At the TPSS level, ordered Ta0.5Nb0.5N (space group Pmm2, no. 25) (biaxially strained by +2.4% in the (100) plane) shows a density of states within about 0.4 eV of the Fermi level of 0.094 states/eV per atom.

At the DFT (PBE) level, NaLiNb2O6 (space group R3) (-0.8% biaxial strain in the (0001) plane) shows a computed smallest direct gap of 4.054 eV.

According to rSCAN, magnesium silicon arsenide (space group R-3m, no. 166) (biaxially strained by +2% in the (0001) plane) has a density of states within about 0.2 eV of the Fermi level of 0.437 states/eV per atom, a mean Fermi velocity of 5.744 10⁵ m/s, an energy relative to the unstrained cell of 8.025 meV/atom and a mean in-plane stress, positive in tension of 3.170 GPa.

At the DFT (PBE) level, an atomically thin sheet of tungsten(IV) selenide shows an ionization energy of 5.1 eV.

According to DFT (PBEsol), ordered Ga0.5Al0.5 (space group Cm, no. 8) (shear strain of +4.5% between the [001] and [010] directions) has a mean distance to the nearest neighbour of 2.791 Å, a shortest distance from Ga to its first shell of neighbours of 2.784 Å and a longest distance from Ga to its first shell of neighbours of 3.013 Å.

According to DFT (r2SCAN), BaSi6N8 (space group Imm2, no. 44) (shear strain of +3.6% between the [001] and [010] directions) has a hole mass (harmonic mean over directions) of 1.698 m_e, an energy relative to the unstrained cell of 4.072 meV/atom and a shear stress of 3.045 GPa.

According to DFT-LDA, Si4C3Ge (space group R3m) has a density of states within about 0.2 eV of the Fermi level of 0.239 states/eV per atom.

At the MACE-MPA-0+D3(BJ) (machine-learned potential) level, ordered SnS1.75Se0.25 (space group R3m, no. 160) (biaxially strained by +3.6% in the (0001) plane) shows a volume of 24 Å³/atom.

According to DFT-LDA, CoMnHf (space group Imma, no. 74) (remark: not the ground state) has a computed band gap of 0.0 eV.

According to DFT (PBEsol), SnSi3Ge4 (space group P-4m2) has a lattice constant a of 4.017 Å, a lattice constant c of 11.42 Å, a density of 4.447 g/cm³ and a mean distance to the nearest neighbour of 2.443 Å.

According to MACE-MPA-0 (machine-learned potential), MgRbBO3 (space group P63/mmc, no. 194) has a shear modulus (Hill average) of 37.24 GPa, a Young's modulus (Hill average) of 98.05 GPa and a Poisson's ratio (Hill average) of 0.317.

According to PBE+U, BaCa2Mn2O7 (space group Cmcm) has a formation energy of -2.6 eV/atom.